First-principles data

ZrTlTe2 (P-3m1) by r²SCAN → net moment 0.00 μB/atom
Zn2Au5Ag5 (C2/m) by r²SCAN → net moment 0.00 μB/atom